Calculated properties

compound & space group & system & theory & computed band gap [eV] & experiment \\
\hline
dehydroxylated pyrophyllite (Al₂Si₄O₁₁) & P1̄, no. 2 & -0.75% uniaxial strain along [010] & mBJ & 6.87 & - \\
BeO2 & Pa-3 & - & DD-PBE0 & 7.79 & - \\
BaMgSbF & P4/nmm & - & N12-SX & 1.45 & - \\
tetragonal Al₅GaP₆ & P4̄m2, no. 115 & at 2 GPa & GW (G₀W₀@HSE06) & 2.44 & - \\
rhombohedral NiMnF₆ & R3̄, no. 148 & - & DFT-HSE06 & 3.77 & - \\
trigonal Al₂TiSr₃O₉ & P3̄m1, no. 164 & +1% biaxial strain in the (0001) plane & vdW-DF-cx & 0.00 & - \\
hexagonal ordered Fr₃SeI₀.₅Br₀.₅ & P6̄m2, no. 187 & +2% biaxial strain in the (0001) plane & DFT-r2SCAN & 1.59 & - \\
trigonal ordered Hf₀.₆Zr₀.₄S₀.₂Se₁.₈ & P3m1, no. 156 & - & r²SCAN+rVV10 & 0.64 & - \\
monoclinic AgCu₃Ba₂O₄ & C2/m, no. 12 & - & DFT-HSE06 & 2.86 & - \\
tetragonal PtSr₃O₄ & I4/mmm, no. 139 & on the lattice of Ba3PtO4 & DFT-HSE06 & 3.06 & - \\
tetragonal K₂CsAsO₄ & I4̄2m, no. 121 & at 10 GPa & HISS+SOC & 7.04 & - \\
orthorhombic VSi₂ & Fddd, no. 70 & -1.5% biaxial strain in the (100) plane & DFT-HSE06 & 0.00 & unstrained VSi2 (P6222): band gap = 0 eV (a metal, no gap) \\